Calculated properties

Compound & Space group & System & Functional & Remark & Result \\
\hline
NbAu$_2$ & P6/mmm & palladium substituting for gold, 1 out of 18 & DFT (r2SCAN) & - & density of states N(E) averaged over approximately E$_F$ ± 0.4 eV 0.317 states/eV per atom \\
Hf$_2$Ti$_3$N$_4$ & P$\bar{3}$m1 & phosphorus substituting for nitrogen (site 2 of 2), 1 out of 16 & r2SCAN+D3(BJ) & - & density of states N(E) averaged over approximately E$_F$ ± 0.4 eV 0.412 states/eV per atom \\
L12 PdCu$_3$ & Pm$\bar{3}$m & rhenium substituting for palladium, 1 out of 8 & DFT (r2SCAN) & - & density of states N(E) averaged over approximately E$_F$ ± 0.4 eV 0.467 states/eV per atom \\
CaMg4Ir & Pmma & - & DFT (r2SCAN) & - & density of states N(E) averaged over approximately E$_F$ ± 0.4 eV 0.475 states/eV per atom \\
AlInBi$_4$Se$_8$ & P2/m & - & DFT-PBEsol & - & density of states N(E) averaged over approximately E$_F$ ± 0.4 eV 0.402 states/eV per atom \\
D022 VPd$_3$ & - & - & hybrid DFT (HSE06) & doubtful: the cell isn't fully relaxed & density of states N(E) averaged over approximately E$_F$ ± 0.4 eV 0.424 states/eV per atom; spin polarization P close to the Fermi level 4.69 %; maximum local spin moment 2.279 Bohr magnetons \\
YZnSn & P6$_3$/mmc & indium substituting for tin, 1 out of 12 & hybrid DFT (HSE06) & - & density of states N(E) averaged over approximately E$_F$ ± 0.4 eV 0.137 states/eV per atom \\
HfTaMn$_2$ & Fm$\bar{3}$m & - & hybrid DFT (HSE06) & - & density of states N(E) averaged over approximately E$_F$ ± 0.4 eV 0.544 states/eV per atom; spin polarization P close to the Fermi level -60.15 %; maximum local spin moment 0.640 Bohr magnetons \\
Rb$_2$NbF$_6$ & P$\bar{3}$m1 & oxygen substituting for fluorine, dopant: O, 8.33% & r2SCAN-L & - & density of states N(E) averaged over approximately E$_F$ ± 0.4 eV 0.597 states/eV per atom \\
TaSn$_2$ & I4/mcm & neutral tin on the tantalum site, simulation box of 24 atoms & DFT (r2SCAN) & - & density of states N(E) averaged over approximately E$_F$ ± 0.4 eV 0.517 states/eV per atom \\
LaPdZnGe2 & I-4m2 & In substituting for Zn, 1 in 5 & optPBE-vdW & - & density of states N(E) averaged over approximately E$_F$ ± 0.4 eV 0.285 states/eV per atom \\
YGe & Pnma & - & DFT (r2SCAN) & - & density of states N(E) averaged over approximately E$_F$ ± 0.4 eV 0.437 states/eV per atom \\
Nb$_6$Mo$_5$Co & Immm & - & DFT-PBEsol & - & density of states N(E) averaged over approximately E$_F$ ± 0.4 eV 0.680 states/eV per atom; Hill shear modulus 92.19 GPa; VRH Young's modulus 243.8 GPa; VRH Poisson's ratio 0.322; polycrystalline longitudinal sound velocity 6.071 km s⁻¹; transverse acoustic velocity v$_T$ in polycrystalline form 3.110 km s⁻¹ \\
Ag$_2$MoBr$_6$ & - & neutral missing silver atom in a sheet, simulation box of 36 atoms & hybrid DFT (HSE06) & - & density of states N(E) averaged over approximately E$_F$ ± 0.4 eV 0.382 states/eV per atom; spin polarization P close to the Fermi level 44.80 %; M$_{tot}$ per cell 7 Bohr magnetons; maximum local spin moment 1.831 Bohr magnetons \\
Hf$_3$Zr$_3$Ti$_2$N$_8$ & Cm & neutral missing zirconium atom (site 2 of 3), simulation box of 48 atoms & DFT-PBEsol & - & density of states N(E) averaged over approximately E$_F$ ± 0.4 eV 0.322 states/eV per atom \\
Cu$_6$BiO$_8$ & Fm$\bar{3}$m & neutral oxygen self-interstitial, simulation box of 30 atoms & DFT-PBEsol & - & density of states N(E) averaged over approximately E$_F$ ± 0.4 eV 0.605 states/eV per atom \\
MgCr$_6$P$_4$ & P$\bar{6}$m2 & neutral missing phosphorus atom (6-fold site), simulation box of 33 atoms & DFT (r2SCAN) & doubtful: it relaxed to a cell whose proportions differ from the given one's by over 8% & density of states N(E) averaged over approximately E$_F$ ± 0.4 eV 0.694 states/eV per atom; spin polarization P close to the Fermi level 18.45 %; M$_{tot}$ per cell 37.57 Bohr magnetons; maximum local spin moment 2.908 Bohr magnetons \\
CsCl-type FeSi & - & gold substituting for iron, 1 out of 16 & optB88-vdW & - & density of states N(E) averaged over approximately E$_F$ ± 0.4 eV 0.664 states/eV per atom; spin polarization P close to the Fermi level 24.26 %; M$_{tot}$ per cell 2.866 Bohr magnetons; maximum local spin moment 0.354 Bohr magnetons \\
SrRh2SiGe & I4mm & neutral Ge vacancy, 25-atom cell & r2SCAN+SOC & - & density of states N(E) averaged over approximately E$_F$ ± 0.4 eV 0.369 states/eV per atom \\
Ti$_4$AlSnC$_2$ & P$\bar{6}$m2 & neutral titanium on the tin site, simulation box of 32 atoms & hybrid DFT (HSE06) & - & density of states N(E) averaged over approximately E$_F$ ± 0.4 eV 0.385 states/eV per atom \\
Ti$_2$Co$_3$Ni$_4$Al$_5$ & P4mm & iridium substituting for cobalt (site 2 of 3), dopant: Ir, 16.7% & HSE12s & - & density of states N(E) averaged over approximately E$_F$ ± 0.4 eV 0.358 states/eV per atom \\
Mn$_7$InN$_2$ & P4/mmm & - & DFT-PBEsol & doubtful & density of states N(E) averaged over approximately E$_F$ ± 0.4 eV 0.913 states/eV per atom; spin polarization P close to the Fermi level -21.42 %; maximum local spin moment 2.382 Bohr magnetons \\
Pt$_3$In$_2$ & P6$_3$/mmc & lutetium substituting for indium (site 1 of 3), 1 out of 16 & vdW-DF-cx & - & density of states N(E) averaged over approximately E$_F$ ± 0.4 eV 0.228 states/eV per atom \\
Co$_6$NiCu$_5$ & Pm & manganese substituting for cobalt (site 3 of 6), 1 out of 12 & DFT-PBEsol & - & density of states N(E) averaged over approximately E$_F$ ± 0.4 eV 1.037 states/eV per atom; spin polarization P close to the Fermi level -55.95 %; M$_{tot}$ per cell 21.43 Bohr magnetons; maximum local spin moment 2.728 Bohr magnetons \\